When CH3NHCH on the Co/Si-terminated (110) surface of CoSi2 is calculated with rev-vdW-DF2, the shortest interfacial C–Si bond, adsorbate C to surface Si is 1.87 Å, the shortest interfacial C–Co bond, adsorbate C to surface Co is 2.00 Å, the shortest interfacial N–Co bond, adsorbate N to surface Co is 2.06 Å, the d_C–H of the adsorbed species is 1.10 Å, the d_max(C-N) within the adsorbate is 1.47 Å and the d_N–H of the adsorbed species is 1.03 Å.